Computed values

crystal & system & theory & remark & ¹¹⁵In nuclear quadrupole coupling constant (C_Q) [MHz] & quadrupolar asymmetry parameter ηQ \\
\hline
amorphous InGaZnO₄ quenched at 270 K/ps & In atom (bonded to 6 O at 2.06 to 2.52 Å), defect-free, quenched sample 8 & r2SCAN meta-GGA & such values missed their lab check, which had only other elements; a learned potential made the glass & 220 & 0.58 \\